Formula; Space group; Theory; Shear elastic modulus [GPa]; Elastic modulus (E) [GPa]; Poisson's ratio σ; Density ρ [g/cm³]; Bulk modulus of elasticity [GPa]; Universal anisotropy index A^U
C6H6CoN8O4; C2/c; r²SCAN+rVV10; 16.6; 42.1; 0.27; 2.17; 25.3; 2.0